Computed values

formula, space group, system, method, remark, result
Pd4AlSi, Pnma, -, RPBE, -, RPBE ΔE_ads(*H) -0.43 eV; RPBE ΔE_ads(*S) -1.057 eV; RPBE adsorption energy difference E_ads(H) − E_ads(S) 0.63 eV
hexagonal YNi2Ga, "P63/mmc, No. 194", -, r2SCAN+rVV10, -, volume per atom 16 A^3/atom
hexagonal CaNi4B, "P6/mmm, No. 191", "(10-11) face, spin polarization neglected", r2SCAN meta-GGA, -, electron work function 3.6 eV
cubic Lu3Ni6Si2, "Im-3m, No. 229", -, r2SCAN meta-GGA, -, ρ_calc 9.78 g/cc; E_hull (compound itself excluded from the hull) -17 meV per atom; cohesive energy per atom 5.25 eV atom⁻¹; N(E_F) 0.27 per eV per atom
orthorhombic Ga2VO4, "Imma, No. 74", "point defect Va_V⁰, V-rich limit", r2SCAN+U, -, defect formation energy 1.1 eV
monoclinic BeSiAsP, "Cc, No. 9", point defect Te_As, a hydrogen-like model (on r2SCAN's band mass), a hydrogen-like estimate, HSE06 donor ionization energy 0.04 eV; HSE06 depth of the defect's deepest level from the nearer band edge 0.04 eV
rhombohedral NiGaF6, "R-3, No. 148", -, r2SCAN meta-GGA, -, modulus of elasticity in shear 47 GPa; E-modulus 106 GPa
orthorhombic RuB4, "Pmmn, No. 59", (110) face, r2SCAN meta-GGA, -, specific surface energy 1.9 J/m2
monoclinic ZrSnF6, "P2/c, No. 13", (010) face, r2SCAN meta-GGA, -, IP 6.5 eV
Ba7Mo4O19, C2/m, -, r2SCAN meta-GGA, -, modulus of elasticity in shear 38 GPa; E-modulus 100 GPa
rhombohedral Ca3Pd2, "R-3, No. 148", -, BEEF-vdW, -, volume per atom 27 A^3/atom
tetragonal LaSnBi, "P4/nmm, No. 129", (112) face, r2SCAN+rVV10, -, specific surface energy 0.7 J/m2
In4Se3S2, C2/m, -, r2SCAN+rVV10, -, modulus of elasticity in shear 14 GPa; E-modulus 36 GPa
orthorhombic MgAgAl, "Amm2, No. 38", (102) face, r2SCAN meta-GGA, -, specific surface energy 1.0 J/m2
rhombohedral RbLi6TaO6, "R-3m, No. 166", -, r2SCAN+rVV10, -, ρ_calc 4.77 g/cc; E_hull (compound itself excluded from the hull) -32 meV per atom; cohesive energy per atom 4.98 eV atom⁻¹
tetragonal Fe3AlSi2, "P4/mmm, No. 123", "(103) face, spin polarization neglected", r2SCAN meta-GGA, -, electron work function 4.8 eV